DFT results

compound & symmetry & theory & remark & result \\
\hline
2H-tantalum(IV) sulfide & - & r²SCAN & doubtful: the cell's symmetry or starting geometry may have kept it from a lower structure & density of electronic states g(E) within roughly 0.4 eV on either side of the Fermi level 0.611 states/eV per atom \\
BaZn2Sb2 & P-3m1 & HSE & doubtful: it includes the strain energy of another functional's geometry & formation energy per atom -0.64 eV/atom \\